DD-RSH-CAM run on trigonal Ca6N3ClF2 (P-3m1) finished: calculated DD-RSH-CAM minimum direct gap minus fundamental gap = 0.00 eV